Simulation summary

| Crystal | Space group | System | Functional | Result |
|---|---|---|---|---|
| WMoSe4 | P21/m | +1.2% uniaxial strain along [100] | PBE+D3(BJ) | maximum first-shell bond length around molybdenum 2.814 Å; avg. transverse strain εT -0.322 % |
| WMoO6 | P21/m | +1% biaxial strain in the (001) plane | rVV10 | maximum first-shell bond length around molybdenum 2.170 Å; relative change in the (001) interplanar spacing -1.457 % |
| NbWMoS6 | Cm | -3% biaxial strain in the (010) plane | r2SCAN+D3(BJ) | maximum first-shell bond length around molybdenum 2.414 Å; relative change in the (010) interplanar spacing 1.028 % |
| WMoN2 | Pmma | -1.2% biaxial strain in the (010) plane | DFT-PBE | maximum first-shell bond length around molybdenum 2.186 Å; relative change in the (010) interplanar spacing 0.913 % |